We ran PBE0-D3(BJ)/SMD//B3LYP-D4 on the aqueous cleavage of the Sn-O bond of Sn(CH3)(OH)2-OSn(OH)2CH3 (a cluster model of a tin-oxo resist) by HO2⁻ (keeping its O-O bond) (3 additional explicit waters, etchant concentration 1 mol/L, via initial coordination of the entering group to the metal) (remark: this method missed its lab check; rough, as its top isn't a saddle; the metal has fewer neighbors than in many solids, so may react far more easily than its film; the metal may hold too few waters; ωB97M-V's barriers on metals are below measured ones; forms with a further bridge, which can be much lower, were left out) and found that its effective activation Gibbs energy at 25 °C (maximum rise above the lowest preceding minimum, reactants included) is 30.9 kJ/mol and its log10 of the Eyring rate constant per bond (s⁻¹) at 25 °C and 1 M etchant is 7.4.
We ran r2SCAN-D4/SMD//B3LYP-D4 on V–O bond cleavage in VO(OH)$_2$-OVO(OH)$_2$ (a cluster model of V$_2$O$_5$) by HF in aqueous solution (3 additional explicit waters, etchant concentration 1 mol/L, via initial coordination of the entering group to the metal) (remark: this method missed its lab check; the metal has fewer neighbors than in many solids, so may react far more easily than its film; the metal may hold too few waters; ωB97M-V's barriers on metals are below measured ones; forms with a further bridge, which can be much lower, were left out) and found that its effective activation Gibbs energy at 25 °C (maximum rise above the lowest preceding minimum, reactants included) is 58.9 kJ/mol and its log10 of the Eyring rate constant per bond (s⁻¹) at 25 °C and 1 M etchant is 2.5.
When hydrolysis of the Si–O bond in the SiO$_2$ cluster model SiF$_3$-OSi(OH)$_2$F by H2O in aqueous solution (alternative associative route rather than the lowest found, in neat water with 3 additional explicit waters) is calculated with ωB97M-V/SMD//B3LYP-D4 (remark: this method missed its lab check), the effective activation Gibbs energy at 25 °C (maximum rise above the lowest preceding minimum, reactants included) is 28.3 kJ/mol.
When water attack facilitated by H$_3$PO$_4$(aq) on the SiN_x model cluster Si(NH$_2$)$_2$(OH)-NH$_2$ with rupture of the Si–N bond (microsolvated by 3 additional waters, etchant at 1 mol L⁻¹, second alternative to the lowest-energy path found, associative mechanism) is calculated with ωB97M-V/C-PCM//B3LYP-D4 (remark: this method missed its lab check; ωB97M-V's Si-N barriers are far below those from measured etch rates), the effective activation Gibbs energy at 25 °C (maximum rise above the lowest preceding minimum, reactants included) is 36.2 kJ/mol.
We ran LC-ωPBE-D3(BJ)/SMD//B3LYP-D4 on Si-H scission by HF (aq., SiH$_2$(GeH$_3$)-H cluster for SiGe) (plus 3 explicit H2O, etchant conc. 1 M, proceeding associatively) (remark: this method missed its lab check) and found that its effective activation Gibbs energy at 25 °C (maximum rise above the lowest preceding minimum, reactants included) is 83.6 kJ/mol and its log10 of the Eyring rate constant per bond (s⁻¹) at 25 °C and 1 M etchant is -1.8.
When the NH$_3$-assisted In-O hydrolysis step in aqueous etching of In$_2$O$_3$ (modeled by the In(OH)$_2$(H$_2$O)-OIn(OH)$_2$(H$_2$O) cluster) (microsolvated by 3 additional H2O, c(etchant) = 1 mol/L, bond hydrolysis) is calculated with LC-ωPBE-D3(BJ)/SMD//B3LYP-D4 (remark: this method missed its lab check; the metal has fewer neighbors than in many solids, so may react far more easily than its film; the metal may hold too few waters; ωB97M-V's barriers on metals are below measured ones; forms with a further bridge, which can be much lower, were left out), the effective activation Gibbs energy at 25 °C (maximum rise above the lowest preceding minimum, reactants included) is 37.1 kJ/mol and the log10 of the Eyring rate constant per bond (s⁻¹) at 25 °C and 1 M etchant is 6.3.
We ran LC-ωPBE-D3(BJ)/SMD//B3LYP-D4 on the reaction in water in which HO$_2$⁻ retains its O–O bond while cleaving the Si–Ge bond of a SiH$_2$(GeH$_3$)-GeH$_3$ cluster used to model SiGe (plus 3 explicit H2O, etchant conc. 1 M, proceeding associatively) (remark: this method missed its lab check; ωB97M-V's barriers for Ge and SiGe are far above those from measured etch rates) and found that its effective activation Gibbs energy at 25 °C (maximum rise above the lowest preceding minimum, reactants included) is 61.0 kJ/mol and its log10 of the Eyring rate constant per bond (s⁻¹) at 25 °C and 1 M etchant is 2.1.
We ran r2SCAN-D4/SMD//B3LYP-D4 on the aqueous oxidation of the Ge-H bond of Ge(SiH3)2(OH)-H (a cluster model of SiGe) by peracetic acid (3 further explicit waters, etchant at 1 mol/L, one-step oxidation) (remark: this method missed its lab check; B3LYP-D4 and ωB97M-V disagree, so the saddle may be misplaced; ωB97M-V's barriers for Ge and SiGe are far above those from measured etch rates) and found that its effective activation Gibbs energy at 25 °C (maximum rise above the lowest preceding minimum, reactants included) is 60.5 kJ/mol and its log10 of the Eyring rate constant per bond (s⁻¹) at 25 °C and 1 M etchant is 2.2.
We ran ωB97M-V/C-PCM//B3LYP-D4 on the SiF$_2$-Si + H$_2$O$_2$ reaction (aqueous Si-Si oxidation, Si(100) modeled as an edge of the H-terminated Si10 cage) (microsolvated by 3 additional H2O, c(etchant) = 1 mol/L, oxidation in multiple steps) (remark: this method missed its lab check) and found that its effective activation Gibbs energy at 25 °C (maximum rise above the lowest preceding minimum, reactants included) is 67.2 kJ/mol and its log10 of the Eyring rate constant per bond (s⁻¹) at 25 °C and 1 M etchant is 1.0.
When HF$_2$⁻ attack on cluster-modeled low-k organosilicate (Si(OSiH$_3$)$_3$-CH$_3$) in water with Si-C bond rupture (plus 3 explicit H2O, etchant conc. 1 M, proceeding associatively) is calculated with LC-ωPBE-D3(BJ)/SMD//B3LYP-D4 (remark: this method missed its lab check), the effective activation Gibbs energy at 25 °C (maximum rise above the lowest preceding minimum, reactants included) is 167.6 kJ/mol and the log10 of the Eyring rate constant per bond (s⁻¹) at 25 °C and 1 M etchant is -16.6.
We ran LC-ωPBE-D3(BJ)/SMD//B3LYP-D4 on the aqueous cleavage of the Si-H bond of Si(SiH3)3-H (a cluster model of silicon) by HO2⁻ (keeping its O-O bond) (plus 3 explicit H2O, etchant conc. 1 M, proceeding associatively) (remark: this method missed its lab check) and found that its effective activation Gibbs energy at 25 °C (maximum rise above the lowest preceding minimum, reactants included) is 88.7 kJ/mol and its log10 of the Eyring rate constant per bond (s⁻¹) at 25 °C and 1 M etchant is -2.7.
We ran LC-ωPBE-D3(BJ)/SMD//B3LYP-D4 on the aqueous cleavage of the B-O bond of B(OH)2-OB(OH)2 (a cluster model of B2O3) by HF (3 further explicit waters, etchant at 1 mol/L, associative path) (remark: this method missed its lab check) and found that its effective activation Gibbs energy at 25 °C (maximum rise above the lowest preceding minimum, reactants included) is 52.6 kJ/mol and its log10 of the Eyring rate constant per bond (s⁻¹) at 25 °C and 1 M etchant is 3.6.
When OH⁻ attack on cluster-modeled low-k organosilicate (SiF$_3$-CH$_3$) in water with Si-C bond rupture (plus 3 explicit H2O, etchant conc. 1 M, proceeding associatively) is calculated with PBE0-D3(BJ)/SMD//B3LYP-D4 (remark: this method missed its lab check), the effective activation Gibbs energy at 25 °C (maximum rise above the lowest preceding minimum, reactants included) is 135.2 kJ/mol and the log10 of the Eyring rate constant per bond (s⁻¹) at 25 °C and 1 M etchant is -10.9.
We ran LC-ωPBE-D3(BJ)/SMD//B3LYP-D4 on the aqueous cleavage of the B-O bond of B(OH)F-OSi(OH)3 (a cluster model of borosilicate glass) by acid hydrolysis with H3O⁺ (3 further explicit waters, etchant at 1 mol/L, an alternative to the lowest path found, associative path) (remark: this method missed its lab check; probably too high, as the hydronium must stay beside the bond) and found that its effective activation Gibbs energy at 25 °C (maximum rise above the lowest preceding minimum, reactants included) is 65.1 kJ/mol.
We ran LC-ωPBE-D3(BJ)/SMD//B3LYP-D4 on aqueous Ga-P scission with OH⁻ as the etching species (Ga(OH)$_2$(H$_2$O)-PH$_2$ cluster for GaP) (6 further explicit waters, etchant at 1 mol/L, an alternative to the lowest path found, hydrolysis) (remark: this method missed its lab check; the metal has fewer neighbors than in many solids, so may react far more easily than its film; the metal may hold too few waters; ωB97M-V's barriers on metals are below measured ones) and found that its effective activation Gibbs energy at 25 °C (maximum rise above the lowest preceding minimum, reactants included) is 85.5 kJ/mol.
When OH⁻-mediated Si–N bond breaking in the Si(NH$_2$)$_2$F-NHSiH$_3$ cluster model of silicon nitride in water (plus 3 explicit H2O, etchant conc. 1 M, proceeding associatively) is calculated with PBE0-D3(BJ)/SMD//B3LYP-D4 (remark: this method missed its lab check; ωB97M-V's Si-N barriers are far below those from measured etch rates), the effective activation Gibbs energy at 25 °C (maximum rise above the lowest preceding minimum, reactants included) is 53.9 kJ/mol and the log10 of the Eyring rate constant per bond (s⁻¹) at 25 °C and 1 M etchant is 3.4.
We ran PBE0-D3(BJ)/SMD//B3LYP-D4 on neutral aqueous hydrolysis of the Si-O bond in the HSQ model cluster SiH$_2$(OSiH$_3$)-OSiH$_3$ (associative route in pure H₂O, 3 explicit waters in addition to the reactants) (remark: this method missed its lab check) and found that its effective activation Gibbs energy at 25 °C (maximum rise above the lowest preceding minimum, reactants included) is 69.0 kJ/mol and its log10 of the per-bond transition state theory rate in s⁻¹ at 25 °C in pure H2O is 0.7.
We ran LC-ωPBE-D3(BJ)/SMD//B3LYP-D4 on hydrolytic Si–N bond scission by H$_3$O⁺ in aqueous acid for silicon oxynitride modeled as the Si(OSiH$_3$)$_2$(NH$_2$)-NHSiH$_3$ cluster (plus 3 explicit H2O, etchant conc. 1 M, proceeding associatively) (remark: this method missed its lab check; ωB97M-V's Si-N barriers are far below those from measured etch rates) and found that its effective activation Gibbs energy at 25 °C (maximum rise above the lowest preceding minimum, reactants included) is 26.2 kJ/mol and its log10 of the Eyring rate constant per bond (s⁻¹) at 25 °C and 1 M etchant is 8.2.
When water attack facilitated by H$_3$PO$_4$(aq) on the SiN_x model cluster Si(NH$_2$)(OH)$_2$-NH$_2$ with rupture of the Si–N bond (plus 3 explicit H2O, etchant conc. 1 M, proceeding associatively) is calculated with ωB97M-V/C-PCM//B3LYP-D4 (remark: this method missed its lab check; ωB97M-V's Si-N barriers are far below those from measured etch rates), the effective activation Gibbs energy at 25 °C (maximum rise above the lowest preceding minimum, reactants included) is 20.6 kJ/mol and the log10 of the Eyring rate constant per bond (s⁻¹) at 25 °C and 1 M etchant is 9.2.
When Si-C cleavage by HF(aq) in Si(OH)$_3$-CH$_2$SiH$_3$ (cluster model for SiC or SiCO) (4 additional explicit water molecules, 1 M etchant, associative pathway, not the lowest path found) is calculated with ωB97M-V/SMD//B3LYP-D4 (remark: this method missed its lab check), the effective activation Gibbs energy at 25 °C (maximum rise above the lowest preceding minimum, reactants included) is 166.7 kJ/mol.
When the aqueous cleavage of the Si-O bond of SiF3-OSiH3 (a cluster model of SiO2) by water (helped by NH3) (3 further explicit waters, etchant at 1 mol/L, associative path) is calculated with DLPNO-CCSD(T)/CBS//B3LYP-D4 plus ωB97M-V/SMD solvation (remark: this method missed its lab check), the effective activation Gibbs energy at 25 °C (maximum rise above the lowest preceding minimum, reactants included) is 74.1 kJ/mol and the log10 of the Eyring rate constant per bond (s⁻¹) at 25 °C and 1 M etchant is -0.2.
We ran ωB97M-V/C-PCM//B3LYP-D4 on the Ge(GeH$_3$)(OH)$_2$-GeH$_3$ + NH$_3$ reaction in water (Ge-Ge cleavage, Ge cluster model) (direct mechanism with no adduct intermediate, 3 additional explicit waters, etchant concentration 1 mol/L) (remark: this method missed its lab check; ωB97M-V's barriers for Ge and SiGe are far above those from measured etch rates) and found that its effective activation Gibbs energy at 25 °C (maximum rise above the lowest preceding minimum, reactants included) is 135.1 kJ/mol and its log10 of the Eyring rate constant per bond (s⁻¹) at 25 °C and 1 M etchant is -10.9.
We ran LC-ωPBE-D3(BJ)/SMD//B3LYP-D4 on H$_3$O⁺-assisted hydrolysis of Ga(OH)$_2$(H$_2$O)–AsH$_2$ (a cluster mimicking GaAs) at the Ga–As bond in water (no further explicit waters, etchant at 1 mol/L, hydrolysis) (remark: this method missed its lab check; the metal has fewer neighbors than in many solids, so may react far more easily than its film; the metal may hold too few waters; with so few waters the separated reactants lie too high, so the etchant seems too reactive; ωB97M-V's barriers on metals are below measured ones) and found that its effective activation Gibbs energy at 25 °C (maximum rise above the lowest preceding minimum, reactants included) is 62.6 kJ/mol and its log10 of the Eyring rate constant per bond (s⁻¹) at 25 °C and 1 M etchant is 1.8.
When Si–N bond cleavage in the silicon nitride cluster model Si(NHSiH$_3$)$_2$(OH)-NHSiH$_3$ by HF with HCl in aqueous solution (3 extra explicit H2O, [preassociated etchant] = 1 M, associative mechanism) is calculated with r2SCAN-D4/SMD//B3LYP-D4 (remark: this method missed its lab check; ωB97M-V's Si-N barriers are far below those from measured etch rates), the effective activation Gibbs energy at 25 °C (maximum rise above the lowest preceding minimum, reactants included) is 31.7 kJ/mol and the log10 of the Eyring rate constant per bond (s⁻¹) at 25 °C and 1 M preassociated etchant is 7.2.